DFT results

SmVSb3 in Pbcm; DFT-PBEsol (remark: 4f moments left out); net spin moment: 0.00 Bohr magnetons per atom
Ti3HfAs2 in I4mm; r2SCAN+DMFT at 600 K with a fixed double counting, paramagnetic; DMFT gap in the paramagnetic phase: 0.0 eV; m*/m_DFT from DMFT: 1.23; DMFT electronic specific heat coefficient per formula unit: 8.8 mJ/(mol K²); instantaneous local moment (DFT+DMFT): 1.604 μ_B; long-time μ_loc (DMFT): 0.18 μ_B
SrTeO4 in I41/a; diffusion Monte Carlo on cohesion (with LDA's fixed nodes, against r2SCAN); ΔE_coh (DMC − DFT): -0.18 eV/atom
GaAg2BO4 in I-4; DFT-HSE06; B (HSE06): 146 GPa; G_HSE06: 42 GPa; modulus of elasticity (HSE06): 115 GPa
Al2MgGeN4 in Pmn21; AFQMC on cohesion (with the RPA's size correction); auxiliary-field QMC cohesive energy E_coh: 5.21 eV/atom; proportion of the cohesion energy arising from correlation effects: 38.7 %
CrFeTeO6 in P42nm; r2SCAN+U; volume: 10.6 Å³ per atom
Zr2S3 in P21/m, spin-restricted; DFT-r2SCAN; modulus of elasticity in shear: 50.4 GPa; Young's modulus E: 125 GPa
Mn2ErGe2(001) surface in I4/mmm; DFT-r2SCAN; surface energy per unit area: 1.22 J m⁻²
CsAg3Se2 in C2/m; DFT-r2SCAN; modulus of elasticity in shear: 12 GPa; Young's modulus E: 32 GPa
CoCa2TeO6 in P21/c; r2SCAN+U; volume: 11.8 Å³ per atom
SiClF3(10-1) surface in P21; r2SCAN+rVV10; surface energy per unit area: 0.09 J m⁻²
Th2C in Fd-3m, spin-restricted; DFT-r2SCAN; B0: 57 GPa